compound, space group, system, theory, remark, result
Ta2N, "P-31m, trigonal", "silicon impurity atoms dissolved, element-rich limits at μ_i = μ_i(pure element) or where a vacancy formation energy reaches zero, other compounds neglected", RPBE on r2SCAN geometries, not checked against measurements, "equilibrium E_a for interstitial diffusion from the ground-state site, Ta-rich 4.18 eV; equilibrium E_a for interstitial diffusion from the ground-state site, N-rich 4.59 eV"
TiSi2, "Fddd, orthorhombic", "zinc impurity atoms dissolved, element-rich limits at μ_i = μ_i(pure element) or where a vacancy formation energy reaches zero, other compounds neglected", optB86b-vdW on r2SCAN geometries, not checked against measurements, "equilibrium E_a for interstitial diffusion from the ground-state site, Ti-rich 2.96 eV; equilibrium E_a for interstitial diffusion from the ground-state site, Si-rich 2.14 eV"